DFT results

## bare Mo(110) versus bare amorphous Al2O3, initial uptake of MoCl5 after the inhibitor aniline (100 Pa; a full layer wherever it stays), precursor at 10 Pa
transition-state theory on r²SCAN+rVV10 (no better than guessing on published processes) results
remark: this method missed its lab check on sticking probabilities; first steps on ideal surfaces, not a film's selectivity; one patch of a glass that a learned potential made; the limits are for a further step that takes 1 s or no time; this approach missed its lab check on selectivity; uptake on bare Al2O3 may be too high
lower limit of log10 of the uptake rate on Mo(110) over that on bare Al2O3 (400 °C): -1.8
lower limit of log10 of the uptake rate on Mo(110) over that on bare Al2O3 (550 °C): -2.3
upper limit of log10 of the uptake rate on Mo(110) over that on bare Al2O3 (400 °C): 0.0
upper limit of log10 of the uptake rate on Mo(110) over that on bare Al2O3 (550 °C): 0.0